When HfP3Rh6Si [P-6] is calculated with r2SCAN, the formation energy is -0.9 eV/atom. When Sn6SiO8 [F-43m] is calculated with HISS, the calculated widest gap near the Fermi level is 2.490 eV and the calculated gap between filled and empty levels is 2.490 eV. We ran r2SCAN on neutral V_{Pd} (next to 2 Mg, 2 Mo and 8 Pd) in MgMoPd6 [P4/mmm] (32-atom host supercell) and found that its density of states within about 0.4 eV of the Fermi level is 0.565 states/eV per atom. We ran HSE06+D3(BJ) on N_{Se} (site 4 of 8) in Mo2Se8TiW [Cm] (substitution level 1/16) (remark: doubtful: the cells may differ in a second way, such as a distortion that only some of them made, so their differences needn't come from the stated change) and found that its density of states within about 0.4 eV of the Fermi level is 0.166 states/eV per atom.